Simulation summary

Q: What does PBE give for TiYSrB$_{2}$O$_{7}$ (R3, no. 146) (remark: doubtful)?
A: The electronic DOS in a window of about ±0.4 eV centered on the Fermi energy is 0.236 states/eV per atom and the spin polarization near the Fermi level is 94.33 %.

Q: What does PBEsol give for Ga substituting for Sn (site 3 of 3) in Ni2Au2In3Sn3 (P3m1) (16.7% Ga)?
A: The electronic DOS in a window of about ±0.4 eV centered on the Fermi energy is 0.357 states/eV per atom.

Task: estimate the LDA result for C$_{\mathrm{N}}$ in GaInNAs (R3m, no. 160) (14.3% C-doped).
Answer: electronic DOS in a window of about ±0.4 eV centered on the Fermi energy 0.253 states/eV per atom

Task: estimate the PW91+U result for a neutral Nb vacancy in VNbC2 (R-3m) (28-atom cell).
Answer: electronic DOS in a window of about ±0.4 eV centered on the Fermi energy 0.376 states/eV per atom

Task: estimate the LDA result for neutral Co$_{\mathrm{i}}$ in NiCoSi$_{4}$ (R$\bar{3}$m, no. 166) (calculated in a cell of 24 atoms).
Answer: electronic DOS in a window of about ±0.4 eV centered on the Fermi energy 0.221 states/eV per atom

Task: estimate the LDA result for neutral N$_{\mathrm{i}}$ in cubic vanadium(IV) carbide (calculated in a cell of 32 atoms).
Answer: electronic DOS in a window of about ±0.4 eV centered on the Fermi energy 0.470 states/eV per atom

Task: estimate the RPBE result for Ni substituting for Co in HfCo2 (Fd-3m) (1 in 16).
Answer: electronic DOS in a window of about ±0.4 eV centered on the Fermi energy 1.209 states/eV per atom, spin polarization near the Fermi level -26.97 % and max. atomic spin moment m$_{s}$ 0.591 μB

Task: estimate the r2SCAN result for MoP (molybdenum monophosphide) (P3m1, no. 156).
Answer: electronic DOS in a window of about ±0.4 eV centered on the Fermi energy 0.374 states/eV per atom